DFT results

Q: What does rigid-ion Morse (force field) give for CuAlTi2O6 in R3, rhombohedral (-2% strain applied along the [1-100] axis)?
A: The volume is 9.4 Å³/atom.

Task: estimate the GGA-PBE result for Fe4Co3Ni in P4/mmm, tetragonal (+1% strain applied along the [110] axis).
Answer: volume 11.5 Å³/atom

Q: What does PBE+U give for In2Fe3AlO9 in Cmcm?
A: The volume is 11.5 Å³/atom.

Q: What does PET-OMat-S (machine-learned potential) give for In3Al3N2As4 in P3m1, trigonal?
A: The volume is 21.7 Å³/atom.